First-principles data

According to optB88-vdW//rev-vdW-DF2, the reaction 2 TaI5(g) + 11 [Al(CH3)2Cl]2(g) → Ta2Al(s) + 10 Al(CH3)2I(g) + 11 Al(CH3)Cl2(g) + 13 CH3(g) (remark: this method missed its lab check, putting depositions too far uphill) has an E$_{elec}$(products) − E$_{elec}$(reactants) of 35.36 eV, a ΔG at 200 °C with each gas at 1 bar of 16.81 eV, a ΔG at 300 °C with each gas at 1 bar of 13.36 eV and a ΔG at 400 °C with each gas at 1 bar of 9.96 eV. According to r²SCAN, cleavage on the (110) plane of GaSb (F-43m) (cut between atomic planes 2.17 Å apart, with Ga and Sb outermost on both sides) has a normal traction T$_{n}$ at rigid opening δ = 0.15 Å of 5.90 GPa, a normal traction T$_{n}$ at rigid opening δ = 0.3 Å of 9.34 GPa, a normal traction T$_{n}$ at rigid opening δ = 0.45 Å of 11.5 GPa, a normal traction T$_{n}$ at rigid opening δ = 0.6 Å of 12.4 GPa, a normal traction T$_{n}$ at rigid opening δ = 0.68 Å of 12.4 GPa and a normal traction T$_{n}$ at rigid opening δ = 0.8 Å of 12.3 GPa. At the LAK + Boltzmann transport with a constant relaxation time level, Al$_{3}$Hf$_{2}$ (Fdd2) (after r2SCAN structural relaxation, unit cell with c < a < b) (remark: the same calculation in r2SCAN missed its lab check on Hall coefficients for a constant mean free path) shows an ordinary low-field Hall coefficient R$_{H}$ for B ∥ a at 295 K (negative for electrons) of 3.48 ×10⁻¹⁰ m³/C, an ordinary R$_{H}$ at 295 K (H ∥ b, low-field limit, negative if electron-like) of 2.79 ×10⁻¹⁰ m³/C, a 295 K low-field ordinary Hall coefficient (B along c, electrons negative, holes positive) of 3.86 ×10⁻¹⁰ m³/C and an ordinary ⟨R$_{H}$⟩ (295 K, B → 0, orientation average) of 3.38 ×10⁻¹⁰ m³/C. According to r²SCAN, interstitial F in CuAl2 (I4/mcm) (remark: not checked against measurements) has a defect formation energy relative to the lowest-energy F site at the Cu-rich limit where a native defect becomes spontaneous of 0.00 eV, a defect formation energy relative to the lowest-energy F site at the Al-rich limit where a native defect becomes spontaneous of 0.00 eV and a defect formation energy relative to the lowest-energy F site, with chemical potentials halfway between their extremes of 0.00 eV. At the r²SCAN+rVV10 level, aluminum and tantalum co-doped Hf$_{0.5}$Zr$_{0.5}$O$_{2}$, antipolar orthorhombic phase (Pbca), at 3.12% and 3.12% of cation sites, respectively (no applied stress, one SQS realization with cell contents Hf$_{15}$Zr$_{15}$AlTaO$_{64}$) shows a crystal volume per cation-sublattice site of 32.96 Å^3. At the PBEsol on HSE06 geometries level, interstitial H (charge -1; 0.4 Å into the Si from the Si/SiO2 interface at the channel's upper face; nearest its centre are H at 0.0 Å, Si at 1.6 Å and O at 2.3 Å) in a stack of HfO$_{2}$ on Si(001) with an interfacial SiO$_{2}$ layer (remark: atoms' shifts narrowly missed their lab check; one small model of the interface) shows a defect-induced initial-state Si 2p binding-energy shift for one atom 3.2 Å from the defect center (lower-valued of 2 site types at that distance) of -0.38 eV, an initial-state Si 2p core-level shift (CLS) in binding energy due to the defect for a single atom at 3.2 Å from its centre (higher in value of 2 inequivalent sites there) of -0.24 eV, a defect-induced O 1s BE shift in the initial-state approximation (one atom, 3.3 Å from the defect center) of -0.96 eV, a defect-induced Si 2p BE shift in the initial-state approximation (one atom, 3.4 Å from the defect center) of -0.36 eV, a defect-induced initial-state Si 2p binding-energy shift for one atom 3.5 Å from the defect center (lower-valued of 2 site types at that distance) of -0.60 eV and an initial-state Si 2p core-level shift (CLS) in binding energy due to the defect for a single atom at 3.5 Å from its centre (higher in value of 2 inequivalent sites there) of -0.23 eV. At the DD-r²SCAN level, a Na-for-Ga substitution in monoclinic gallium oxide (charge-state-specific ground-state geometry) (remark: not checked against measurements) shows a transition level ε(−/2−) measured from the VBM of 2.22 eV, a pressure coefficient of the energy separation from the VBM up to the (-1/-2) level of -1 meV/GPa and a pressure coefficient of the (-1/-2) transition level relative to the conduction band, as depth below the CBM of 45 meV/GPa. At the transition-state theory on optB88-vdW//r²SCAN+rVV10 level, bis(acetylacetonato)dicarbonylruthenium adsorbed on a full inhibitor layer of aniline (bound by aniline → C6H6N* + ½ H2; 1.9 per nm²), less one molecule per cell, on bare Ru(0001) (1.57 nm² cell, gas at 10 Pa) (remark: not checked against measurements; with estimated vibrations) shows a lg θ$_{eq}$ for molecular adsorption at 250 °C, with no reactions considered of 0.0. At the r²SCAN+rVV10 level, Si$_{2}$H$_{6}$ adsorbed on amorphous Si$_{3}$N$_{4}$ with 4.3 NH$_{2}$ and 4.3 NH per nm² (intact molecule, surface coverage 0.86 nm^-2) (remark: one small patch, and a learned potential made the glass; the surface is metastable, as it has a lower form) shows a deformation energy of the substrate of 0.02 eV, a ΔE$_{def}$ of the adsorbate of 0.04 eV, an interaction energy (E$_{int}$) of the distorted fragments, adsorbate and surface of -0.55 eV and a nonlocal vdW term of the adsorption energy of -0.30 eV. According to optB88-vdW//rev-vdW-DF2, the reaction Ru(C6H6)(chd)* → Ru(chd)* + C6H6* on Ru/Si-terminated CsCl-type RuSi(110) (chd: 1,3-cyclohexadiene) (remark: this method puts whole depositions too far uphill) has a reaction energy E$_{rxn}$, non-interacting separate adsorbates of -1.42 eV. At the optB88-vdW//rev-vdW-DF2 level, CH$_{3}$C(CH)NC* + O* -> CH$_{3}$C(C)NC* + OH* on Ni (111) (remark: not checked against measurements) shows a reaction energy E$_{rxn}$, non-interacting separate adsorbates of -0.06 eV. According to r²SCAN+rVV10, the band of the bend of SiH bonded to three Si (2 modes per cell) at the reacting site before the step Cl* + H* → HCl(g) (at the two atoms of one dimer (Si-Cl and Si-H)) on otherwise clean Si(001)-2×1 (2.4 nm² cell) (remark: not checked against measurements; this method's intensities are noisy on Si and Ge, and weak ones by twofold or more) has an infrared intensity per cell for polarization perpendicular to the surface of 0.4 km/mol.